DFT results

Formula  Symmetry  System  Method  Remark  Result
hydroxylated monoclinic HfO2(001), with 7.6 bridging OH per nm², then modified (OH replaced by Br: 0.9 per nm²)  -  recoil ejection of Br from the surface, Br knocked outward at 0° to the surface normal, no atom higher, 1 Br-Hf bond to the substrate, 1.06 nm² supercell at 0 K  r2SCAN  on a coarse k-mesh that may miss the band edges  calculated initial band gap of the slab (before the kick) 4.52 eV
β-Si₃N₄(0001) surface terminated with 6.0 NH₂ and 6.0 NH per nm²  -  loss peak (mostly the scissor of NH2 bonded to Si) in the infrared difference spectrum (after less before, reacting groups only, field normal to the surface, 20 cm-1 line width) of the step N-H* + HfCl4 → N-HfCl3* + HCl, 1.5 nm² supercell  r²SCAN+rVV10  not checked against measurements; the product may have lower forms  IR intensity loss per cell (equivalent single line of the same peak height) 120 km/mol
alpha-aluminium oxide  -  pair made of substitutional Ga on the Al site and Cu at an interstitial site, charge +2, spin 1/2, about C1 symmetry, nucleus: Cu with 6 O at 1.90 to 2.04 Å and 2 Al at 2.24 to 2.25 Å, part of the defect and with the most spin  HSE06  transition-metal guests' couplings missed their lab check; much of the isotropic part may be the PAW potential's error; the orbital term is left out, and may be large  ⁶³Cu HFC principal component of least magnitude 311 MHz; principal value of A(⁶³Cu) with the second-largest magnitude -370 MHz; ⁶³Cu principal hyperfine coupling constant (largest in magnitude) -649 MHz; core-polarization contribution to the isotropic hyperfine coupling constant of ⁶³Cu -212 MHz
bare WC(0001), ending in W  -  ordered monolayer of the carboxylic acid C5H10O2 (R-COOH → RCOO* + ½ H2, R = butyl), surface density 3.9 molecules per nm², 2 in each cell  r²SCAN+rVV10 on rev-vdW-DF2 geometries  this kind of calculation missed its lab check; such changes were mostly too negative; a carboxylate has bent over, and binds through its carbon too  work function shift relative to the uncoated surface -1.41 eV
outward diffusion of H at the Ru(10-11) surface  -  the most weakly bound atom of an adsorbed layer of 15.1 H atoms/nm² (10 per cell), with the others left on the surface, from its most stable site up to 2.15 Å deep to that on the surface  rev-vdW-DF2  not checked against measurements; the saddle leads to a state with another adatom moved  overall activation barrier E_a (not ZPE-corrected) 0.45 eV; shift in activation energy due to zero-point vibrations 0.05 eV; pre-exp. factor (300 °C) 9.4e+12 s⁻¹
In-Ga-Zn oxide (amorphous, 1:2:1 metal atomic ratio)  -  O atom (bonded to 1 In, 2 Ga and 1 Zn; 3.37 Å from the defect) at an O vacancy holding one H (charge -1; as H on metal; the missing O was bonded to 2 In, 1 Ga and 1 Zn; nearest metals Zn at 1.9 Å, In at 2.3 Å, In at 2.3 Å, Ga at 2.5 Å and In at 3.4 Å)  r2SCAN  such values missed their lab check; a learned potential made the glass; it may ionize in a larger cell; metals trap two of the electrons, and in HSE06 such forms are almost never as stable as charge +1; the sign means little, as η is near 1  oxygen-17 quadrupolar coupling C_Q -2.64 MHz; asymmetry η_Q of the quadrupole coupling tensor 0.94
In-Ga-Zn oxide (amorphous, 2:1:1 metal atomic ratio)  -  O atom (bonded to 2 In and 1 Ga; 3.38 Å from the defect) at an O vacancy with one H 2.6 Å away (charge -1; as H on metal; the missing O was bonded to 3 In; the metals nearest to the vacant site are In at 1.7 Å, In at 1.8 Å, In at 2.3 Å, In at 3.1 Å and Ga at 3.4 Å)  r2SCAN  not checked against measurements; a learned potential made the glass; it may ionize in a larger cell; metals trap two of the electrons, and in HSE06 such forms are almost never as stable as charge +1; without the cell's charged background, about 0.2 eV higher per unit of positive charge; with the core hole its sign may differ  initial-state oxygen 1s core-electron binding energy minus its mean value in the film without defects -0.20 eV; O 1s binding energy shift without final-state effects, relative to the same atom in the absence of the defect 0.01 eV
an antiparallel bilayer of H-WTe2 on PtS2 in AbC CbC stacking  -  sites lettered from the bottom, anions in capitals, strained to a common lattice  optB86b-vdW  not checked against measurements; sensitive to the choice of valence shells  energy relative to AbC AcA stacking 113.15 meV per unit cell; van der Waals gap (distance between facing atomic planes) 3.877 Å
Cl-terminated Ge(001)-(2×1) except at the reaction site  -  reaction I* + H* → HI(g) (recombinative desorption) at the two atoms of one dimer (Ge-I and Ge-H), surface cell area 2.56 nm²  RPBE//r²SCAN+rVV10  r2SCAN+rVV10 missed its lab check on barriers; the saddle covers only part of the step  activation barrier 1.23 eV; barrier for the back reaction of the adsorbed products 0.20 eV; energetic span of the reaction path, desorption included (largest rise from any state to a later one) 1.36 eV
amorphous InGaZnO4  -  reaction Zn-O + CH3OH → Zn-OCH3 + H-O of one molecule with one Zn-O bond, at one 1.95 Å bond picked as typical, with the attacked Zn bonded to 4 O, and the leaving O to 2 Zn and 2 In at angles of 93°, 93° and 127° to the bond  PBE0-D3(BJ) on r²SCAN+rVV10 geometries  a learned potential made the glass; the molecule falls apart with no barrier; the attacked bond doesn't fully break  calculated cell bandgap at the Γ point after the reaction 3.27 eV
N2O adsorbed on bare bixbyite Y2O3(111)  -  coverage 0.52 per nm², intact  rev-vdW-DF2//r²SCAN+rVV10  -  E_ad (negative values indicate attraction to the surface) -0.44 eV
α-cristobalite SiO₂(101) with a surface Si-CH₃ density of 4.9 nm⁻²  -  etch step (*O)3Si(CH3) + HF(g) + H2O(g) → (*O)2SiF(CH3) + *OH + H2O(g) (HF breaking the Si-O back bond, with H2O as the proton's relay), 1.63 nm² supercell  r²SCAN+rVV10  this method missed its lab check on barriers  reaction barrier measured from the adsorbed initial state 1.35 eV; transition-state energy relative to the separated reactants 0.36 eV; reverse barrier from an intermediate 0.09 eV
Co(0001) slab with an adatom  -  added Co atom (originally bonded to 3 Co) carrying 1 hfac, surface unit cell of 1.31 nm²  r²SCAN+rVV10  a state may be metastable  Bader partial charge on the cobalt atom 0.62 e; summed ligand Bader charge -1.73 e; outward movement of the Co atom 0.08 Å; bond length from the Co atom to its nearest bonded surface atom 2.30 Å; CN of Co to the surface (remaining bonds, excluding ligands) 4
otherwise clean GaAs(111)A (2×2)  -  reaction PH3(g) + CH3* → PH2* + CH4(g) (exchange with a surface group; the molecule's H atom bonds to the surface group's C atom, and the rest of the molecule stays on the surface) at a surface Ga atom, H on an adjacent As, 1.66 nm² surface cell  rev-vdW-DF2//r²SCAN+rVV10  not checked against measurements  pre-reaction adsorption energy, negative when bound -0.51 eV; E(separated products) − E(separated reactants) -0.74 eV; energy of reaction from isolated reactants to adsorbed products, before any product desorbs -0.88 eV; desorption energy E_des (gaseous product) 0.13 eV
substrate-free cubic CeO₂ film (Fm-3m fluorite phase, (100) orientation, 6 cation layers)  -  +2% equibiaxial strain, adsorbate-free  r²SCAN+rVV10  this method missed its lab check  (d_1,2 − d_bulk)/d_bulk for cation planes numbered from the surface (mean over both sides of the slab) 1.2 %; (d_2,3 − d_bulk)/d_bulk for cation planes numbered from the surface (mean over both sides of the slab) 0.5 %; (d_3,4 − d_bulk)/d_bulk for cation planes numbered from the surface (mean over both sides of the slab) 0.3 %
substrate-free cubic CeO₂ film (Fm-3m fluorite phase, (111) orientation, 6 cation layers)  -  unpassivated slab, 1×2 in-plane supercell, 1 Zr in place of Ce per 102 Å², dopants in the outermost cation plane  r²SCAN on r²SCAN+rVV10 geometries  the same calculation in r2SCAN+rVV10 missed its lab check  segregation energy from the film's middle (negative if favorable) 0.136 eV per Zr
gas-phase abstraction Ti(N(CH3)2)3Cp + CH3 → Ti(CH3NCH2)(N(CH3)2)2Cp + CH4  -  -  transition-state theory with Eckart tunneling on PW6B95-D3(BJ)//ωB97X-D3(BJ)  not checked against measurements  log₁₀ of the rate coefficient in cm³ molecule⁻¹ s⁻¹ at 100 °C in the high-pressure limit -15.7; log₁₀ of the rate coefficient in cm³ molecule⁻¹ s⁻¹ at 200 °C in the high-pressure limit -15.3; log₁₀ of the rate coefficient in cm³ molecule⁻¹ s⁻¹ at 300 °C in the high-pressure limit -15.0; log₁₀ of the rate coefficient in cm³ molecule⁻¹ s⁻¹ at 400 °C in the high-pressure limit -14.7
RuSi  Pm-3m  K migration by the vacancy mechanism, on Ru's site, paired with a vacancy of Ru  optB86b-vdW on r²SCAN geometries  the same calculation in r2SCAN missed its lab check; may not be converged with the cell's size; an upper bound  activation energy of diffusion at a fixed vacancy concentration 2.75 eV
AlN(101̄0) terminated by one OH per surface Al atom and one H per surface N atom  -  recoil ejection of NH from the surface, single trajectory, recoil energy 10.84 eV, whole NH group kicked along the outward surface normal, 3 N–Al bonds to the surface, group's N atom 2.25 Å below the topmost atom, 0.93 nm² cell, 0 K  r²SCAN molecular dynamics  -  atomic-sphere magnetic moment of the NH group at t = 95.75 fs 1.24 Bohr magnetons; atomic-sphere magnetic moment of the NH group at t = 124.25 fs 1.26 Bohr magnetons; atomic-sphere magnetic moment of the NH group at t = 145.25 fs 1.26 Bohr magnetons
F/Ir(110) (single adatom)  -  -  RPBE  the same calculation in r2SCAN+rVV10 missed its lab check on barriers  surface migration energy by the hopping mechanism, easiest direction 0.266 eV; hopping diffusion barrier along the second easiest direction 0.365 eV
clean Si(111) 2×2, adatom/rest-atom reconstructed  -  surface Si atom (bonded to 3 Si, and to Cl of the adsorbate; 1.2 Å below the adsorbate-free surface's top heavy atom) beside reacted MoO2Cl2 (split into ClMoO2 (on Si) and Cl (on Si)), at a coverage of 0.65/nm²  HSE06 ΔSCF on r²SCAN+rVV10 geometries  its lab check passed, but had no case like this; the real surface's full reconstruction is left out; other products may be lower; less sure, as electrons probably drifted into a level that the hole pulls down  Si 2p3/2 binding energy (referenced to the vacuum level of the adsorbate-free surface, calibrated to one measured line) 104.92 eV; Si 2p3/2 BE shift from the substrate signal 0.81 eV
zinc(II) oxide (ZnO)  -  pair made of substitutional Li on the Zn site and Li at an interstitial site, charge 0, Cs symmetry, local vibrational mode: the 8th highest of 8, in a phonon gap  r2SCAN  its lab check passed, but had no case like this; the structure may be metastable in r2SCAN  harmonic wavenumber ν̃ 279 cm-1; harmonic vibrational wavenumber for ⁶Li replacing ⁷Li on both of the defect's Li atoms 285 cm-1
CuCl(110) slab  -  reaction Cu* + Cl* + H2O(g) → Cu vacancy + Cu(OH)(g) + HCl(g) at a top Cu atom (originally bonded to 3 Cl), surface unit cell of 1.60 nm²  RPBE//r²SCAN+rVV10  r2SCAN+rVV10 missed its lab check on which materials etch; the whole slab distorted, so it may not be the real surface  ΔE_overall per atom removed 2.76 eV
O vacancy with added H near the amorphous ZrO₂/amorphous Al₂O₃ interface  -  z = 0.1 Å into amorphous Al₂O₃, with z = 0 at interface 1  HISS  one site in one model; includes a wider rearrangement of the stack; a lower structure may be missing; the passivant doesn't stay bonded at the defect; its depth differs with its charge; not checked against measurements  passivation energy with respect to molecular H₂ for E_F at midgap of amorphous ZrO₂ (exothermic < 0) -1.01 eV